Computed values

* Mg$_{2}$ZnO$_{3}$ in P3m1: N12-SX computed bandgap 3.89 eV
* RbGaGe in P6$_{3}$/mmc: HSE06 computed bandgap 0.64 eV